{"compound": "rhombohedral Fe4Pt", "space_group": "R-3m", "method": "r2SCAN", "V/N [Å³ per atom]": 13}
{"compound": "orthorhombic Cu3MgSi4O12", "space_group": "Pmma", "method": "r2SCAN+U", "V/N [Å³ per atom]": 11}
{"compound": "triclinic Cu2AgP2", "space_group": "P-1", "method": "r2SCAN+rVV10", "V/N [Å³ per atom]": 15}
{"compound": "MnAl3N4", "space_group": "P3m1", "method": "r2SCAN", "V/N [Å³ per atom]": 11}